Simulation summary

Within PBEsol, TaWMoN$_3$ in P$\bar{6}$ is found to have an energy of formation of -0.58 eV per atom.

Within MACE-MPA-0 (machine-learned potential), ordered In$_{0.5}$Al$_{0.5}$N in P$\bar{6}$m2 is found to have a volume of 13.0 Å³ per atom.